DFT results

crystal	symmetry	system	theory	ΔHf [eV per atom]
Be3Ni3Sc4Si2	Amm2	-	PBE	-0.55
GaTiPt2	P63/mmc	-	r2SCAN	-0.90
Zr2I3Br3	P-62m	no spin	HSEsol	-1.36
HfLu2SrO6	P21	no spin	r2SCAN	-3.68